When PbSn$_{3}$Co$_{2}$ [Fmm2, orthorhombic] (constrained to the Rh$_{2}$Sn$_{3}$Pb lattice) is calculated with r²SCAN, the DOS near E$_{F}$ (about ±0.2 eV) is 0.629 states/eV per atom, the polycrystalline shear modulus in the Voigt-Reuss-Hill approximation is 31.51 GPa, the Hill-averaged Young's modulus is 81.40 GPa, the polycrystalline Poisson's ratio ν (Hill average) is 0.292, the speed of sound (longitudinal, polycrystalline) is 3.400 km s⁻¹ and the v$_{t}$ (polycrystal) is 1.843 km s⁻¹.
When Al$_{5}$Ni$_{2}$Hf [I4/mmm, tetragonal] (biaxially strained by -4.5% in the (001) plane, cell otherwise fixed) is calculated with PBEsol, the DOS near E$_{F}$ (about ±0.2 eV) is 0.253 states/eV per atom, the ΔE vs. the undeformed cell is 63.76 meV/atom and the half-trace of the in-plane stress tensor (compression negative) is -17.65 GPa.
We ran AM05 on ZrFe$_{2}$Ge$_{2}$ [I4/mmm, tetragonal] (constrained to the Fe$_{2}$ZrSi$_{2}$ lattice) and found that its DOS near E$_{F}$ (about ±0.2 eV) is 0.787 states/eV per atom.
We ran PBEsol on AlFeSi [C2/m, monoclinic] and found that its DOS near E$_{F}$ (about ±0.2 eV) is 0.751 states/eV per atom.
We ran r2SCAN+D3(BJ) on Sr2N [R-3m] (on the lattice of Ca2N) and found that its DOS near E$_{F}$ (about ±0.2 eV) is 0.324 states/eV per atom and its mean magnitude of the group velocity on the Fermi surface is 4.516 10⁵ m/s.
We ran PBEsol+SOC on LaCoGe [P4/nmm] (on the lattice of LaCoSi) and found that its DOS near E$_{F}$ (about ±0.2 eV) is 0.604 states/eV per atom, its highest spin magnetic moment among all atomic sites is 0.262 μB and its largest orbital moment magnitude on any atom is 0.010 μB.
When LaY4 [I4/m] is calculated with r2SCAN+D3(BJ)-ATM, the DOS near E$_{F}$ (about ±0.2 eV) is 1.595 states/eV per atom and the ΔE (vs. R$\bar{3}$m phase) is 10.57 meV/atom.
When CaPt2Au4 [I4/mmm] is calculated with PBEsol, the DOS near E$_{F}$ (about ±0.2 eV) is 0.405 states/eV per atom.
We ran rMS-RPBEl on CoYF$_{6}$ [R$\bar{3}$, rhombohedral] (remark: doubtful: the average over energy may be far from the value at the Fermi level itself, and can even change the other way) and found that its DOS near E$_{F}$ (about ±0.2 eV) is 0.673 states/eV per atom.
When PdNiRu$_{2}$Si$_{2}$ [P4/mmm, tetragonal] is calculated with rMS-RPBEl, the DOS near E$_{F}$ (about ±0.2 eV) is 0.792 states/eV per atom.
When Ni$_{3}$Sr$_{4}$As [Pmm2, orthorhombic] (constrained to the Sr$_{4}$Ni$_{3}$P lattice) is calculated with PBEsol, the DOS near E$_{F}$ (about ±0.2 eV) is 0.613 states/eV per atom.
We ran PBEsol on PtNb$_{2}$Ta$_{3}$ [Cmmm, orthorhombic] and found that its DOS near E$_{F}$ (about ±0.2 eV) is 0.756 states/eV per atom.
We ran PBEsol on ordered TiIn$_{0.5}$Ga$_{0.5}$ [P4/mmm, tetragonal] and found that its DOS near E$_{F}$ (about ±0.2 eV) is 0.745 states/eV per atom, its mean magnitude of the group velocity on the Fermi surface is 3.296 10⁵ m/s, its polycrystalline shear modulus in the Voigt-Reuss-Hill approximation is 66.70 GPa, its Hill-averaged Young's modulus is 168.2 GPa, its c$_{11}$ is 205.2 GPa and its c$_{12}$ is 69.05 GPa.
We ran WC on MoO$_{3}$ [P6/mmm, hexagonal] and found that its DOS near E$_{F}$ (about ±0.2 eV) is 0.166 states/eV per atom and its mean magnitude of the group velocity on the Fermi surface is 6.314 10⁵ m/s.
When YRuZn4 [F-43m] is calculated with r²SCAN, the DOS near E$_{F}$ (about ±0.2 eV) is 0.546 states/eV per atom.
We ran PBEsol on Pt$_{6}$CrAs [P4/mmm, tetragonal] and found that its DOS near E$_{F}$ (about ±0.2 eV) is 1.132 states/eV per atom, its spin polarization near the Fermi level is 39.52 %, its highest spin magnetic moment among all atomic sites is 2.887 μB and its atomic orbital magnetic moment (most magnetic element) is 0.160 μB.